Simulation summary

Within r2SCAN meta-GGA, ThPa₂U in I4/mmm is found to have a calculated bandgap of 0.0 eV.
K₆Na₅Al₃H₁₈ in Cmmm was studied in r2SCAN meta-GGA, where its cell volume per atom equals 16 A^3/atom.